{"formula": "Ti3VC2N2", "sg": "Cm", "case": "(010) facet, 5.9 Å thick", "xc": "MACE-MPA-0 (machine-learned potential)", "surface formation energy [J/m²]": 2.85}
{"formula": "ZrBrCl", "sg": "R3m", "case": "atomically thin sheet, 3L", "xc": "DFT-LDA", "calculated electronic band gap [eV]": 0.21}
{"formula": "Y4CuIn", "sg": "P2_1/m", "case": "(100) facet, 10.4 Å thick", "xc": "r²SCAN", "⟨dNN⟩ [Å]": 2.933, "slab thickness between the outermost nuclei [Å]": 8.909, "shortest interatomic distance [Å]": 2.809}
{"formula": "Cs2Cd2OSe2", "sg": "C2/m", "case": "(010) facet, 6.5 Å thick", "xc": "r²SCAN+D4", "surface formation energy [J/m²]": 0.45}